Relaxed structures from a DFT study of an O vacancy holding one H in amorphous In-W oxide (In:W = 5:1)

They can include metastable forms and reference structures, such as a clean host or a free molecule. Learned potentials proposed many of the starting structures, and made any amorphous part.

A periodic cell (HIn50O104W10, charge +1), relaxed in r2SCAN:
165
Lattice="13.1703 0 0 0 13.1703 0 0 0 13.1703" pbc="T T T"
In 7.271 4.931 0.184
O 7.613 0.21 0.259
In 1.005 3.891 0.306
In 2.598 6.817 0.367
O 7.356 10.292 0.547
O 2.625 13.063 0.484
In 6.042 8.633 0.698
In 3.211 10.934 0.693
O 0.733 5.942 0.868
O 11.155 5.939 0.885
O 4.519 7.235 0.866
O 10.209 8.896 0.937
O 5.451 4.395 1.003
In 10.553 3.749 1.125
In 9.274 6.946 1.11
In 6.23 11.945 1.304
O 7.126 6.977 1.485
O 2.343 2.998 1.683
O 8.785 4.756 1.723
O 0.387 0.609 1.805
O 12.545 3.645 1.757
O 2.134 8.159 1.876
O 4.947 10.174 1.884
O 1.524 10.631 1.884
In 5.429 2.397 1.976
O 10.404 1.874 2.108
O 7.421 2.304 2.276
O 11.669 10.865 2.251
O 4.833 0.189 2.416
O 12.672 8.336 2.417
In 2.613 0.923 2.493
O 3.223 5.296 2.515
In 5.294 6.032 2.453
In 12.59 5.995 2.532
W 11.043 9.259 2.758
In 0.208 11.968 2.924
In 8.814 0.922 3.005
O 9.964 7.562 2.995
In 12.339 1.941 3.056
O 9.262 10.234 3.128
O 7.347 12.429 3.117
W 1.364 8.965 3.25
W 2.416 3.946 3.385
O 3.971 2.528 3.473
In 8.011 3.864 3.569
O 0.883 4.821 3.73
O 6.053 4.51 3.814
O 1.322 2.264 3.895
In 5.015 9.365 4.047
O 2.979 9.489 4.022
O 5.193 7.303 4.071
O 2.136 12.832 4.096
O 12.501 0.14 4.279
O 0.61 10.402 4.296
O 6.92 10.03 4.413
W 8.394 11.113 4.43
O 9.589 12.661 4.363
In 5.568 12.963 4.379
O 11.867 5.874 4.457
O 1.052 7.669 4.473
O 11.301 9.251 4.515
O 8.531 2.081 4.775
O 11.589 2.826 4.8
In 9.975 6.558 4.771
O 3.078 4.222 5.108
O 9.062 4.787 5.058
In 5.025 3.336 5.216
In 2.522 11.141 5.322
O 4.615 11.331 5.268
In 1.032 0.969 5.567
O 5.752 1.48 5.553
In 12.851 4.314 5.559
In 11.109 12.979 5.83
O 9.174 10.602 5.918
O 7.113 12.25 5.864
In 9.898 3.104 6.117
In 5.181 6.715 6.06
O 9.631 7.846 6.245
O 5.094 8.857 6.387
In 7.599 1.109 6.559
In 1.071 7.676 6.58
In 10.835 9.455 6.617
O 1.168 3.036 6.707
O 4.983 4.662 6.84
O 2.014 9.589 6.806
O 11.759 11.274 6.842
O 12.625 0.729 6.924
O 7.069 6.428 6.927
O 3.121 6.842 6.886
In 5.993 10.714 6.937
O 1.787 12.414 6.856
O 9.72 0.887 7.087
O 0.487 5.73 7.051
In 2.556 4.747 7.166
O 11.529 3.852 7.267
O 8.128 3.06 7.353
In 0.404 10.777 7.624
O 12.621 8.739 7.702
In 6.894 4.585 7.9
In 8.484 7.562 7.903
In 3.697 8.751 7.983
O 3.807 1.39 8.109
O 7.459 9.56 8.116
In 12.908 2.246 8.196
O 6.419 0.54 8.346
In 12.057 5.297 8.645
O 4.613 10.564 8.644
O 9.883 9.319 8.688
O 10.288 6.676 8.755
O 8.757 12 8.809
In 2.424 12.846 8.823
In 9.937 0.542 9.124
O 5.857 3.108 9.061
W 5.18 1.491 9.233
O 2.642 4.669 9.254
O 5.263 7.277 9.31
O 1.22 1.212 9.405
O 1.356 11.09 9.434
O 2.408 8.121 9.456
W 8.415 10.43 9.506
O 7.638 5.853 9.556
In 11.54 8.232 9.594
O 11.259 1.983 9.655
O -0.001 3.653 9.759
O 13.012 6.623 9.946
O 11.394 12.321 9.922
O 10.71 4.472 10.133
O 4.02 12.928 10.214
In 1.99 2.921 10.251
In 1.9 6.285 10.309
H 7.771 8.029 10.3
O 6.945 10.768 10.494
W 6.345 6.939 10.627
In 9.527 6.019 10.676
O 4.021 2.382 10.761
In 1.591 9.475 10.805
In 4.856 10.982 10.751
O 12.498 9.736 10.889
O 6.171 0.86 10.955
O 8.911 0.917 10.971
O 9.562 10.264 10.982
W 11.617 3.115 11.159
W 11.917 11.419 11.339
O 10.886 7.45 11.477
O 5.796 5.434 11.565
O 5.935 8.282 11.759
O 3.206 10.157 11.88
O 0.278 12.09 11.926
W 7.538 1.311 12.018
O 1.313 7.634 11.979
O 12.345 1.721 12.075
O 12.687 4.429 12.064
In 3.974 0.622 12.193
O 2.693 5.081 12.177
O 1.845 2.325 12.284
O 7.549 3.06 12.318
O 10.217 3.297 12.3
In 4.434 3.881 12.29
O 8.337 6.361 12.317
In 12.512 6.572 12.393
O 10.844 11.66 12.742
O 4.962 11.93 12.757
In 0.733 0.68 12.955
In 9.237 10.319 13.035
O 5.106 2.016 13.157

A periodic cell (HIn50O104W10, charge +1), relaxed in HSE06:
165
Lattice="13.1703 0 0 0 13.1703 0 0 0 13.1703" pbc="T T T"
O 4.997 2.06 0.032
O 7.599 0.188 0.223
In 7.279 4.913 0.191
In 0.997 3.914 0.314
In 2.594 6.85 0.338
O 7.35 10.283 0.546
O 2.636 13.091 0.494
In 6.045 8.615 0.686
In 3.216 10.958 0.688
O 11.162 5.938 0.908
O 0.742 5.953 0.873
O 4.5 7.243 0.893
O 5.473 4.401 1.024
O 10.198 8.88 0.952
In 10.551 3.737 1.129
In 9.274 6.926 1.143
In 6.228 11.927 1.308
O 7.126 6.975 1.487
O 2.297 3.017 1.715
O 8.792 4.737 1.731
O 0.386 0.612 1.813
O 12.536 3.643 1.755
O 2.105 8.158 1.868
O 4.941 10.167 1.858
O 1.535 10.641 1.876
In 5.441 2.406 1.989
O 10.406 1.872 2.124
O 11.667 10.857 2.237
O 7.419 2.283 2.306
O 4.845 0.175 2.433
O 12.665 8.346 2.423
In 2.625 0.926 2.511
In 5.309 6.034 2.463
In 12.602 5.985 2.53
O 3.268 5.269 2.601
W 11.048 9.263 2.756
In 0.2 11.974 2.914
In 8.826 0.924 3.032
O 9.958 7.578 3.011
In 12.34 1.947 3.063
O 9.263 10.25 3.126
O 7.359 12.434 3.11
W 1.372 8.985 3.237
W 2.418 3.932 3.409
O 3.97 2.517 3.463
In 8.012 3.857 3.572
O 0.897 4.815 3.738
O 6.063 4.492 3.808
O 1.319 2.249 3.917
In 5.012 9.355 4.037
O 2.983 9.503 4.001
O 5.229 7.304 4.087
O 2.121 12.833 4.095
O 12.486 0.139 4.271
O 0.617 10.415 4.271
O 11.871 5.86 4.435
O 6.901 10.057 4.37
W 8.384 11.11 4.416
O 9.573 12.657 4.389
In 5.583 12.958 4.383
O 1.057 7.706 4.461
O 11.296 9.28 4.501
O 8.548 2.088 4.785
O 11.587 2.831 4.804
In 9.994 6.556 4.764
O 9.07 4.797 5.037
O 3.069 4.156 5.145
In 5.033 3.338 5.213
In 2.521 11.152 5.31
O 4.607 11.338 5.266
O 5.773 1.487 5.53
In 1.011 0.96 5.56
In 12.84 4.314 5.557
In 11.105 12.99 5.832
O 9.146 10.565 5.89
O 7.103 12.246 5.871
In 9.892 3.124 6.112
In 5.207 6.727 6.078
O 9.706 7.82 6.259
O 5.085 8.859 6.389
In 7.599 1.115 6.564
In 1.055 7.683 6.558
In 10.836 9.48 6.606
O 1.136 3.058 6.712
O 5.038 4.691 6.8
O 1.997 9.592 6.79
O 11.766 11.288 6.83
O 12.616 0.752 6.915
O 3.111 6.846 6.88
In 5.968 10.72 6.933
O 1.779 12.41 6.855
O 0.473 5.748 7.017
O 7.079 6.465 7.005
O 9.711 0.873 7.101
In 2.513 4.768 7.154
O 8.127 3.07 7.332
O 11.515 3.872 7.262
In 0.402 10.78 7.617
O 12.617 8.761 7.689
In 6.91 4.589 7.904
In 8.515 7.612 7.887
In 3.669 8.763 7.954
O 3.811 1.374 8.11
O 7.451 9.588 8.091
In 12.909 2.261 8.189
O 6.417 0.574 8.366
In 12.04 5.3 8.642
O 4.584 10.564 8.626
O 9.875 9.332 8.672
O 10.256 6.68 8.778
In 2.411 12.86 8.819
O 8.78 11.995 8.881
O 5.814 3.122 9.024
In 9.971 0.532 9.122
W 5.167 1.511 9.234
O 2.602 4.677 9.236
O 1.23 1.237 9.382
O 5.258 7.19 9.353
O 1.342 11.102 9.43
O 2.447 8.129 9.473
W 8.373 10.421 9.508
O 7.621 5.718 9.64
In 11.53 8.232 9.577
O 11.266 1.99 9.66
O 13.164 3.654 9.758
O 13.023 6.648 9.864
O 11.422 12.311 9.934
O 10.725 4.481 10.145
H 7.771 7.947 10.194
O 4.005 12.94 10.22
In 1.99 2.93 10.252
In 1.884 6.296 10.285
O 6.885 10.777 10.44
W 6.361 6.854 10.63
In 9.529 6.014 10.683
In 4.822 11.008 10.728
O 4.015 2.388 10.759
In 1.609 9.474 10.79
O 12.515 9.751 10.877
O 6.171 0.914 10.968
O 8.934 0.912 10.957
O 9.425 10.12 10.991
W 11.64 3.124 11.151
W 11.987 11.432 11.337
O 10.924 7.431 11.457
O 5.794 5.385 11.607
O 6.021 8.201 11.77
O 3.199 10.177 11.876
W 7.572 1.292 12.003
O 1.299 7.63 11.956
O 0.306 12.13 11.963
O 12.377 1.743 12.058
O 12.704 4.449 12.053
In 3.992 0.626 12.199
O 2.699 5.113 12.179
O 1.836 2.371 12.287
O 10.261 3.294 12.303
In 4.405 3.892 12.32
O 7.577 3.011 12.383
O 8.387 6.317 12.352
In 12.506 6.569 12.419
O 10.841 11.584 12.672
O 4.956 11.941 12.756
In 0.755 0.726 12.98
In 9.225 10.267 13.03

A periodic cell (HIn50O104W10, net moment 1 μB), relaxed in r2SCAN:
165
Lattice="13.1703 0 0 0 13.1703 0 0 0 13.1703" pbc="T T T"
O 7.671 0.043 0.207
In 1.114 3.833 0.278
In 2.696 6.745 0.446
O 2.542 13.046 0.577
O 7.289 10.367 0.691
O 10.191 8.93 0.831
In 3.148 10.972 0.781
O 0.816 5.89 0.873
O 11.213 5.933 0.907
O 4.575 7.247 0.951
In 6.017 8.726 0.976
In 10.542 3.777 1.127
O 5.582 4.454 1.099
In 9.268 6.908 1.116
In 6.143 12.018 1.332
O 2.39 2.982 1.708
O 12.572 3.634 1.738
O 8.772 4.752 1.739
O 7.177 7.132 1.655
O 0.317 0.627 1.832
In 5.382 2.494 1.943
O 2.14 8.135 1.921
O 4.827 10.294 1.918
O 1.446 10.611 1.924
O 10.394 1.885 2.098
O 11.649 10.95 2.071
O 7.344 2.245 2.339
O 12.674 8.418 2.349
O 4.761 0.247 2.437
In 2.582 0.941 2.529
O 3.275 5.294 2.528
In 12.677 5.895 2.485
In 5.428 6.059 2.515
W 11.046 9.337 2.6
O 9.969 7.656 2.916
In 0.149 11.983 2.937
In 8.815 0.921 2.993
O 9.242 10.322 2.954
In 12.319 1.969 3.062
O 7.303 12.522 3.102
W 1.323 8.985 3.235
W 2.485 3.955 3.414
O 4.011 2.576 3.544
In 7.978 3.839 3.54
O 0.949 4.819 3.778
O 1.33 2.272 3.907
O 6.088 4.586 3.967
O 2.929 9.526 4.059
O 6.816 10.109 4.051
O 2.053 12.846 4.097
O 5.126 7.349 4.152
O 12.441 0.153 4.291
In 4.945 9.412 4.325
O 0.545 10.422 4.317
W 8.324 11.084 4.289
O 11.901 5.806 4.358
O 11.26 9.395 4.364
O 9.542 12.615 4.363
In 5.542 13.021 4.37
In 9.988 6.431 4.497
O 0.966 7.703 4.473
O 8.563 2.061 4.764
O 11.584 2.826 4.822
O 9.034 4.77 5.047
O 3.107 4.26 5.151
In 5.062 3.376 5.313
In 2.417 11.177 5.318
O 4.517 11.475 5.364
In 0.958 0.989 5.577
O 5.715 1.481 5.633
In 12.86 4.31 5.56
O 9.018 10.356 5.729
O 7.093 12.244 5.835
In 11.037 12.967 5.812
In 9.878 3.116 6.136
In 5.143 6.745 6.125
O 9.971 7.508 6.162
In 10.789 9.346 6.418
In 7.599 1.105 6.517
O 5.152 9.068 6.518
In 1.04 7.692 6.565
O 1.142 3.021 6.704
O 1.897 9.627 6.799
O 1.624 12.393 6.85
O 12.53 0.71 6.94
O 6.973 6.349 6.908
O 3.121 6.921 6.887
O 11.537 11.219 6.856
O 4.893 4.65 6.99
O 0.529 5.733 7.042
O 9.687 0.887 7.092
In 2.584 4.766 7.189
In 5.744 11.197 7.204
O 8.04 3.058 7.263
O 11.522 3.896 7.268
In 0.239 10.811 7.603
In 8.761 6.941 7.684
O 12.558 8.766 7.669
In 3.584 8.888 7.936
O 9.097 9.093 8.044
O 3.703 1.257 8.061
In 6.805 4.533 8.085
In 12.901 2.233 8.193
O 6.085 13.157 8.342
O 4.111 10.885 8.642
In 12.171 5.301 8.662
O 10.586 6.816 8.783
O 8.879 11.96 8.781
In 2.339 12.698 8.823
O 5.949 2.737 8.855
O 6.873 10.098 8.921
In 10.078 0.506 9.092
W 5.058 1.272 9.197
O 8.144 5.643 9.212
O 2.684 4.642 9.264
W 8.863 10.3 9.341
O 1.205 1.159 9.353
O 5.145 7.937 9.362
O 2.355 8.125 9.416
O 1.087 11.081 9.496
O 11.211 2.089 9.614
O 0.059 3.628 9.741
In 11.838 8.207 9.675
O 11.698 12.449 9.785
H 7.758 7.842 9.928
O 10.596 10.098 9.906
O 0.005 6.56 10.015
In 2.006 2.852 10.211
O 10.863 4.593 10.213
W 6.353 8.772 10.283
O 3.831 12.989 10.329
In 2.056 6.262 10.375
O 4.039 2.336 10.63
In 9.554 6.09 10.671
In 4.65 11.132 10.845
O 6.2 0.784 10.921
O 9.006 0.762 10.917
In 1.638 9.414 10.856
O 12.725 9.604 11.079
O 8.162 9.986 11.057
W 11.998 11.322 11.126
W 11.642 3.137 11.154
O 6.044 5.001 11.379
O 10.994 7.458 11.488
W 7.618 1.139 11.961
O 12.373 1.696 12
O 1.475 7.562 12.032
O 5.987 8.507 11.973
O 3.091 10.254 11.974
In 4.558 3.911 12.111
O 12.782 4.375 12.088
O 0.142 12.007 12.104
O 2.722 4.994 12.206
O 10.6 11.471 12.226
In 3.799 0.747 12.265
O 1.897 2.173 12.254
O 10.262 3.292 12.301
O 8.574 6.299 12.435
In 12.589 6.516 12.402
O 7.692 2.816 12.453
O 4.895 12.064 12.773
In 0.648 0.629 12.989
In 9.076 10.292 12.998
In 7.234 4.899 13.068
O 4.994 2.098 13.154

A periodic cell (HIn50O104W10, net moment 1 μB), relaxed in HSE06:
165
Lattice="13.1703 0 0 0 13.1703 0 0 0 13.1703" pbc="T T T"
O 4.89 2.158 0.014
O 7.643 0.054 0.178
In 1.129 3.832 0.256
In 2.682 6.765 0.432
O 2.539 13.063 0.571
O 7.278 10.366 0.7
In 3.125 10.994 0.764
O 0.828 5.87 0.888
O 11.219 5.917 0.923
O 10.184 8.924 0.855
O 4.549 7.242 0.984
In 5.987 8.731 0.974
In 10.523 3.746 1.108
O 5.628 4.469 1.132
In 9.266 6.891 1.139
In 6.123 12.013 1.314
O 7.166 7.147 1.639
O 2.345 2.984 1.722
O 12.552 3.617 1.725
O 8.786 4.74 1.731
O 0.304 0.614 1.826
O 4.806 10.318 1.82
In 5.402 2.511 1.94
O 2.116 8.15 1.901
O 1.439 10.628 1.916
O 10.391 1.868 2.094
O 11.6 10.963 2.11
O 4.761 0.229 2.449
O 7.344 2.238 2.365
O 12.684 8.488 2.362
In 2.589 0.932 2.531
In 12.669 5.776 2.477
In 5.441 6.068 2.532
O 3.308 5.262 2.582
W 11.049 9.333 2.611
O 9.976 7.648 2.923
In 0.131 11.979 2.933
In 8.816 0.91 2.99
O 9.213 10.306 2.981
In 12.315 1.956 3.054
O 7.306 12.523 3.094
W 1.343 9.008 3.222
W 2.496 3.929 3.419
O 4.019 2.569 3.518
In 7.987 3.85 3.525
O 0.967 4.79 3.782
O 1.339 2.244 3.911
O 6.105 4.58 3.977
O 2.964 9.567 4.011
O 6.763 10.159 4.054
O 2.045 12.845 4.092
O 5.147 7.335 4.199
O 12.421 0.147 4.281
O 0.561 10.431 4.308
W 8.304 11.08 4.291
O 11.946 5.823 4.363
In 4.949 9.379 4.437
O 11.241 9.381 4.37
O 9.513 12.607 4.386
In 5.546 12.995 4.372
In 10.044 6.458 4.522
O 1.018 7.74 4.461
O 8.616 2.076 4.738
O 11.61 2.852 4.799
O 9.085 4.779 4.987
O 3.104 4.2 5.167
In 5.068 3.367 5.299
In 2.419 11.183 5.304
O 4.509 11.485 5.409
In 0.946 0.978 5.561
O 5.757 1.487 5.587
In 12.884 4.308 5.562
O 8.987 10.341 5.72
In 11.04 12.948 5.813
O 7.081 12.257 5.86
In 9.905 3.149 6.096
In 5.155 6.708 6.159
O 9.959 7.517 6.187
In 7.648 1.123 6.441
In 10.776 9.356 6.419
In 1.052 7.682 6.544
O 5.161 9.064 6.567
O 1.135 3.026 6.705
O 1.918 9.603 6.788
O 11.565 11.207 6.84
O 1.62 12.381 6.842
O 12.527 0.733 6.91
O 6.989 6.335 6.924
O 3.136 6.908 6.903
O 4.918 4.633 6.977
O 0.543 5.737 7.019
O 9.692 0.859 7.092
O 8.078 3.057 7.221
In 2.586 4.757 7.186
In 5.733 11.223 7.239
O 11.53 3.908 7.255
In 0.261 10.777 7.591
In 8.754 6.96 7.712
O 12.562 8.761 7.657
In 3.585 8.884 7.956
O 3.708 1.288 8.052
In 6.846 4.506 8.066
O 9.101 9.108 8.061
In 12.9 2.24 8.173
O 6.023 13.123 8.407
In 12.168 5.304 8.649
O 4.128 10.861 8.673
O 5.973 2.717 8.835
O 10.582 6.816 8.794
O 8.9 11.945 8.827
In 2.319 12.714 8.81
O 6.884 10.115 8.947
In 10.069 0.519 9.089
W 5.042 1.285 9.194
O 8.157 5.629 9.213
O 1.204 1.177 9.322
O 2.656 4.641 9.257
O 5.18 7.939 9.37
W 8.847 10.291 9.365
O 2.415 8.128 9.471
O 1.133 11.068 9.455
O 11.231 2.074 9.618
O 0.053 3.621 9.733
In 11.841 8.196 9.673
O 11.654 12.425 9.813
O 0.026 6.576 9.936
H 7.758 7.869 9.928
O 10.568 10.067 9.955
In 2.001 2.848 10.197
O 10.874 4.582 10.2
W 6.352 8.784 10.303
O 3.803 13.017 10.317
In 2.042 6.262 10.366
O 4.033 2.358 10.615
In 9.567 6.067 10.673
In 4.605 11.155 10.836
O 6.185 0.846 10.942
O 8.988 0.787 10.892
In 1.627 9.418 10.853
O 12.726 9.627 11.048
W 11.668 3.138 11.137
O 8.148 9.972 11.078
W 11.943 11.31 11.148
O 6.034 5.01 11.401
O 11.031 7.418 11.48
W 7.619 1.155 11.951
O 12.392 1.721 12
O 1.439 7.547 12.028
O 5.951 8.532 11.979
O 3.054 10.287 11.967
In 4.546 3.927 12.095
O 12.803 4.386 12.07
O 0.079 12.023 12.102
O 1.883 2.17 12.237
O 2.727 5.013 12.204
In 3.796 0.762 12.258
O 10.292 3.293 12.28
O 10.562 11.452 12.254
O 8.61 6.269 12.447
In 12.588 6.504 12.437
O 7.687 2.813 12.477
O 4.893 12.102 12.73
In 0.642 0.626 12.991
In 9.055 10.262 13.021
In 7.229 4.913 13.063

A periodic cell (HIn50O104W10, charge -1), relaxed in r2SCAN:
165
Lattice="13.1703 0 0 0 13.1703 0 0 0 13.1703" pbc="T T T"
O 7.712 0.133 0.222
In 7.282 4.907 0.246
In 1.086 3.84 0.276
In 2.617 6.83 0.448
O 2.599 13.025 0.414
O 7.4 10.17 0.63
In 6.081 8.566 0.679
O 10.163 8.944 0.828
In 3.163 10.941 0.78
O 0.772 5.886 0.869
O 11.204 5.915 0.894
O 5.452 4.392 1.044
In 9.329 6.942 1.005
O 4.521 7.263 0.997
In 10.602 3.737 1.063
In 6.282 11.887 1.21
O 7.152 6.9 1.481
O 2.407 2.952 1.657
O 12.594 3.578 1.675
O 8.832 4.703 1.722
O 0.388 0.56 1.773
O 4.938 10.15 1.837
In 5.393 2.404 1.944
O 10.396 1.849 2.03
O 1.536 10.559 1.995
O 2.062 8.006 2.093
O 11.639 10.882 2.187
O 4.815 0.187 2.28
O 7.371 2.214 2.323
In 2.599 0.875 2.441
O 12.61 8.321 2.402
O 3.268 5.247 2.534
In 12.647 6.018 2.508
In 5.321 6.041 2.558
W 11.003 9.274 2.655
In 8.84 0.854 2.942
O 9.886 7.587 2.904
In 0.21 11.932 2.934
In 12.33 1.923 2.994
O 7.35 12.374 3.026
O 9.188 10.203 3.086
W 2.432 3.897 3.379
W 1.333 8.946 3.429
O 3.987 2.481 3.492
In 8.039 3.795 3.545
O 0.911 4.813 3.711
O 1.309 2.24 3.844
O 6.097 4.493 3.812
In 4.966 9.396 3.846
O 2.106 12.798 4.068
O 12.434 0.127 4.225
O 5.203 7.362 4.189
O 2.93 9.424 4.225
In 5.617 13.079 4.203
O 0.514 10.39 4.337
O 9.575 12.592 4.327
O 11.848 5.85 4.373
O 11.209 9.263 4.429
W 8.354 11.056 4.408
O 6.873 9.973 4.495
In 9.954 6.532 4.626
O 8.629 2.034 4.725
O 11.61 2.878 4.715
O 0.885 7.707 4.656
O 4.642 11.356 4.837
O 9.052 4.78 5.025
O 3.078 4.162 5.092
In 5.045 3.372 5.223
In 0.936 0.951 5.491
O 5.795 1.51 5.486
In 12.852 4.364 5.527
In 2.63 11.214 5.477
O 7.135 12.324 5.72
In 11.05 12.946 5.797
O 9.135 10.507 5.891
In 9.94 3.108 6.076
In 5.063 6.921 6.274
O 9.808 7.628 6.285
In 7.618 1.139 6.518
In 10.851 9.379 6.539
O 1.166 3.08 6.654
O 4.971 8.992 6.732
In 5.836 10.94 6.667
O 12.486 0.841 6.83
O 3.04 6.735 6.825
In 1.142 7.712 6.792
O 1.537 12.477 6.774
O 4.948 4.659 6.871
O 1.893 9.662 6.866
O 11.656 11.258 6.861
O 7.002 6.446 6.993
O 9.699 0.893 7.084
O 0.437 5.766 7.087
O 8.104 3.111 7.24
O 11.549 3.876 7.225
In 2.571 4.716 7.156
O 3.993 11.471 7.549
In 0.305 10.854 7.722
In 6.812 4.54 7.919
In 8.632 7.215 7.916
O 12.501 8.809 7.861
O 3.952 1.551 8.01
In 12.992 2.255 8.146
O 6.493 0.545 8.311
In 3.594 9.464 8.273
O 6.963 10.294 8.383
O 9.458 9.145 8.46
In 12.114 5.333 8.618
In 2.641 12.815 8.604
O 10.387 6.663 8.908
O 8.991 11.994 8.932
In 10.091 0.561 9.094
O 1.381 1.192 9.211
W 5.237 1.459 9.221
O 5.978 3.082 9.206
O 2.65 4.666 9.259
O 5.307 7.021 9.372
O 2.34 8.174 9.374
W 8.426 10.407 9.386
O 1.579 11.061 9.372
O 7.757 5.713 9.565
O 11.485 1.882 9.665
O 0.062 3.633 9.752
In 11.472 8.284 9.775
O 11.583 12.275 9.819
O 10.724 4.293 9.918
O 13.034 6.615 10.007
H 7.742 7.973 10.118
O 4.148 13.033 10.13
In 2.062 2.861 10.207
In 1.95 6.31 10.286
W 6.441 6.8 10.644
O 10.201 9.987 10.707
O 4.048 2.387 10.76
In 9.627 5.756 10.784
O 9.078 0.998 10.95
In 1.59 9.483 10.868
O 12.665 9.671 10.941
In 4.81 10.678 10.866
O 6.305 0.88 10.977
O 7.691 10.535 11.033
W 11.723 3.138 11.115
W 11.737 11.3 11.279
O 5.907 5.298 11.61
O 10.881 7.282 11.588
O 6.01 8.158 11.759
W 7.686 1.278 12.013
O 12.796 4.418 12.008
O 1.4 7.556 11.999
In 4.012 0.558 12.143
O 3.094 10.005 12.126
O 0.053 11.953 12.08
O 12.174 1.752 12.196
O 1.742 2.225 12.213
O 10.271 3.625 12.184
O 2.739 5.044 12.244
In 4.464 3.852 12.291
O 8.331 6.322 12.283
In 12.614 6.542 12.392
O 7.658 2.992 12.462
O 10.518 11.754 12.519
In 9.107 10.169 12.671
O 4.972 11.862 12.72
In 0.641 0.585 12.896
O 5.045 2 13.15

A periodic cell (HIn50O104W10, charge -1), relaxed in HSE06:
165
Lattice="13.1703 0 0 0 13.1703 0 0 0 13.1703" pbc="T T T"
O 4.876 2.044 0.077
O 7.737 0.042 0.21
In 1.094 3.823 0.243
In 7.327 4.843 0.247
In 2.63 6.817 0.378
O 2.559 13.041 0.454
O 7.278 10.238 0.71
In 6.028 8.583 0.782
O 10.106 8.949 0.841
In 3.156 10.96 0.803
O 0.791 5.868 0.881
O 11.183 5.921 0.885
In 9.3 6.938 1.043
O 4.505 7.228 1.013
In 10.565 3.713 1.08
O 5.508 4.388 1.078
In 6.185 11.934 1.328
O 7.149 6.92 1.507
O 0.317 0.579 1.745
O 2.338 2.974 1.699
O 12.557 3.61 1.697
O 8.833 4.701 1.763
O 2.036 8.075 1.937
O 4.872 10.157 1.936
O 1.458 10.584 1.941
In 5.386 2.401 1.997
O 10.381 1.84 2.06
O 11.581 10.911 2.151
O 7.364 2.238 2.331
O 12.59 8.394 2.345
O 4.776 0.208 2.405
In 2.55 0.902 2.423
In 12.639 5.87 2.475
O 3.281 5.235 2.596
In 5.338 6.021 2.553
W 10.988 9.3 2.649
O 9.887 7.621 2.909
In 0.138 11.96 2.897
In 8.816 0.892 3
In 12.317 1.927 3.007
O 9.19 10.272 3.064
O 7.312 12.447 3.089
W 1.28 8.968 3.256
W 2.439 3.897 3.405
O 3.96 2.519 3.519
In 7.994 3.804 3.582
O 0.918 4.78 3.745
O 1.291 2.222 3.87
O 6.069 4.494 3.875
In 4.927 9.387 3.994
O 2.043 12.803 3.996
O 2.88 9.415 4.089
O 12.416 0.13 4.239
O 5.188 7.334 4.18
O 11.855 5.787 4.329
O 6.842 10.038 4.316
O 0.521 10.409 4.285
In 5.55 13.028 4.318
O 11.207 9.305 4.402
W 8.314 11.079 4.382
O 9.527 12.617 4.378
O 0.865 7.7 4.471
In 9.985 6.494 4.572
O 11.572 2.825 4.744
O 8.577 2.056 4.755
O 9.063 4.778 5.012
O 3.053 4.171 5.144
O 4.543 11.36 5.055
In 5.008 3.366 5.277
In 2.451 11.169 5.286
In 0.938 0.942 5.506
O 5.777 1.516 5.503
In 12.833 4.289 5.524
O 9.056 10.455 5.843
O 7.068 12.285 5.797
In 11.038 12.975 5.808
In 9.899 3.111 6.1
In 5.111 6.844 6.215
O 9.873 7.574 6.225
In 10.783 9.384 6.504
In 7.585 1.138 6.559
In 1.004 7.692 6.556
O 5.078 8.967 6.582
O 1.129 3.062 6.662
O 1.828 9.618 6.747
O 1.639 12.444 6.746
O 11.625 11.245 6.813
O 12.525 0.772 6.87
O 4.918 4.703 6.891
O 3.043 6.897 6.898
In 5.78 11 6.895
O 0.466 5.74 6.979
O 7.014 6.375 6.973
O 9.694 0.935 7.078
O 8.059 3.122 7.233
O 11.521 3.888 7.22
In 2.534 4.785 7.154
In 0.283 10.848 7.635
O 12.517 8.788 7.697
In 8.675 7.124 7.818
O 4.001 1.725 7.982
In 6.786 4.528 7.979
In 3.516 9.119 7.965
O 4.024 11.193 7.975
In 13.017 2.21 8.168
O 6.43 0.563 8.339
O 9.249 9.085 8.285
In 12.137 5.299 8.596
O 6.955 10.382 8.578
In 2.612 12.685 8.676
O 10.447 6.724 8.849
O 9.05 12.001 8.834
In 10.102 0.568 9.086
O 1.445 1.185 9.174
W 5.189 1.518 9.235
O 2.624 4.695 9.236
O 6.029 3.1 9.29
O 5.421 7.11 9.437
W 8.559 10.41 9.354
O 1.396 11.079 9.361
O 7.805 5.753 9.544
O 2.564 8.239 9.534
O 11.38 2.014 9.607
O 0.084 3.606 9.743
In 11.675 8.268 9.682
O 13.128 6.645 9.81
O 11.688 12.446 9.814
O 10.788 4.439 10.031
O 4.085 0.036 10.124
In 2.078 2.857 10.201
In 1.983 6.355 10.244
O 10.526 10.08 10.161
H 7.885 7.88 10.371
In 9.66 5.947 10.729
W 6.516 6.805 10.717
O 4.064 2.482 10.776
O 9.061 0.933 10.924
In 1.668 9.557 10.888
O 12.775 9.64 10.951
In 4.989 10.619 10.982
O 6.283 0.894 11.056
W 11.715 3.142 11.115
O 8.081 10.395 11.088
W 11.798 11.272 11.12
O 11.006 7.356 11.519
O 5.993 5.263 11.632
O 6.087 8.098 11.878
W 7.711 1.21 12.026
O 12.797 4.431 12.007
O 1.385 7.499 11.96
O 0.069 11.914 12.034
O 12.27 1.73 12.08
In 3.982 0.588 12.17
O 1.751 2.196 12.209
O 10.297 3.466 12.224
O 3.127 9.975 12.194
In 4.496 3.881 12.315
O 2.763 5.029 12.272
O 8.417 6.249 12.334
In 12.623 6.539 12.436
O 10.543 11.605 12.354
O 7.667 2.893 12.547
In 0.635 0.536 12.871
In 9.044 10.332 12.944
O 4.908 11.952 12.857
